Simulation summary

Formula & Space group & System & Theory & Remark & Result & expt. \\
\hline
TiHf2CN2 & I4mm & - & PBEsol & - & volume 11.1 Å³/atom & - \\
tetragonal Pt2Si & - & - & SCAN & - & energy of formation -0.92 eV/atom & formation enthalpy -213 kJ/mol (298 K) \\
ZrNb2Mn & Immm & - & HSE06 & - & volume 17.1 Å³/atom & - \\
MgY2HfO6 & R-3 & at the lattice parameters of MgLa2HfO6 & DD-RSH-CAM & - & calculated smallest direct gap 6.910 eV & - \\
Mg2V2IBr7 & Cm & - & PET-OMat-S+D3(BJ) (machine-learned potential) & not the ground state & shear modulus (Hill average) 11.22 GPa; Young's modulus (Hill average) 28.35 GPa; highest zone-centre vibration of the computed cell 276.0 cm⁻¹; energy of mixing from MgVI4 and MgVBr4 in the P2/m structure 4.745 meV/atom; Poisson's ratio (Hill average) 0.263 & - \\
TiRuAl2 & F-43m & (001) biaxial strain, ε = -1.2% & r2SCAN & - & calculated smallest direct gap 0.611 eV & - \\
NaLiAg2HfS4 & P-42m & - & AM05 & doubtful & hole mass (harmonic mean over directions) 0.904 m_e & - \\
Ba2Ca2IBr7 & Cm & at the lattice parameters of Sr2Ca2IBr7 & HSE06+D3(BJ) & - & calculated smallest direct gap 4.679 eV & - \\
CdZn2STe2 & Imm2 & - & AM05 & - & calculated band gap 0.69 eV & - \\
Ir2Pt & Immm & - & HISS+SOC & - & calculated band gap 0.00 eV & - \\
Mg2HfO4 & C2/m & - & SCAN & - & calculated band gap 4.36 eV & - \\
AgTaCl6 & R-3 & +0.75% biaxial strain in the (0001) plane & HSE06 & - & calculated smallest direct gap 3.367 eV & - \\
Ag4Zn2InGa & Cmmm & - & BEEF-vdW & - & calculated band gap 0.00 eV & - \\
M'-type YTaO4 & - & (010) biaxial strain, ε = -0.5% & r2SCAN & - & longest distance from Ta to its first shell of neighbours 2.206 Å; strain normal to the (010) plane 0.482 % & - \\
Sc2In2AlN5 & R3m & at 2 GPa & r2SCAN & - & static permittivity 35.0 & - \\
Ca2O2Cl3 & C2/m & - & HSE06 & - & lowest optical phonon at the zone centre (negative if imaginary) 82.88 cm⁻¹ & - \\